According to RPBE, H2O on p(2×1)-O/W(110), 0.5 ML O in threefold hollows (coverage 0.88 per nm², intact) has a length of the shortest adsorbate-to-surface O-W bond of 2.45 Å.